Task: estimate the r2SCAN result for a (202̄1)-oriented hexagonal Ir₃Ru₃V₂ surface (P6̄m2).
Answer: surface energy per unit area 2.88 J m-2